Y3MnAl3Ga2 (space group P-62m, No. 189), on the lattice of Y3MnAl3Si2 / r²SCAN / total magnetic moment per atom 0.3 Bohr magnetons per atom
TiAu2Al (space group P4/mmm, No. 123) / WC / total magnetic moment per atom 0.2 Bohr magnetons per atom
Ba2MnTaO6 (space group Fm-3m, No. 225), on the lattice of Ba2YbTaO6 / GGA-PBEsol / total magnetic moment per atom 0.4 Bohr magnetons per atom
HfVS2Se2 (space group P-3m1, No. 164) / r²SCAN+rVV10 / total magnetic moment per atom 0.2 Bohr magnetons per atom
Y2CoNi4Si3 (space group P-4m2, No. 115) / LDA (VWN) / total magnetic moment per atom 0.2 Bohr magnetons per atom
Fe3As2O8 (space group P-1, No. 2), -2% biaxial strain in the (001) plane / r²SCAN+rVV10 / total magnetic moment per atom 0.9 Bohr magnetons per atom
Sn2VMo2S10 (space group P-3m1, No. 164) / HSE / total magnetic moment per atom 0.1 Bohr magnetons per atom
NiCrSb2 (space group P63/mmc, No. 194) / GGA-PBEsol (remark: not the ground state) / total magnetic moment per atom 0.5 Bohr magnetons per atom
TiCoNi2Ge2 (space group P4mm), on the lattice of TiPdNi2Ge2 / optB86b-vdW / total magnetic moment per atom 0.4 Bohr magnetons per atom
Ni4Mo3WO16 (space group C2, No. 5) / r²SCAN / total magnetic moment per atom 0.3 Bohr magnetons per atom
VGaO3 (space group P63/mmc, No. 194) / GGA-PBEsol / total magnetic moment per atom 0.4 Bohr magnetons per atom
Fe7Pt (space group Cmmm, No. 65), -2% biaxial strain in the (010) plane / GGA-PBEsol / total magnetic moment per atom 2.0 Bohr magnetons per atom
MnI3 (space group P63/mcm, No. 193), spins parallel / rev-vdW-DF2 / total magnetic moment per atom 1.0 Bohr magnetons per atom
CoRu2Sb (space group Fm-3m, No. 225), +1% biaxial strain in the (111) plane / r²SCAN+rVV10 / total magnetic moment per atom 0.6 Bohr magnetons per atom
Fe6Al2PN (space group C2/m, No. 12) / r²SCAN / total magnetic moment per atom 1.4 Bohr magnetons per atom
FePt5 (space group C2/m, No. 12), -1% biaxial strain in the (100) plane / GGA-PBEsol / total magnetic moment per atom 0.7 Bohr magnetons per atom